{"compound": "LiZrRhPb(110) slab", "space_group": "F-43m", "system": "film 9.2 angstroms in thickness", "method": "DFT-HSE06", "calculated band gap [eV]": 0.22}
{"compound": "In2AlAs2Sb(010) slab", "space_group": "Cm", "system": "film 4.3 angstroms in thickness", "method": "DFT-HSE06", "calculated band gap [eV]": 2.12}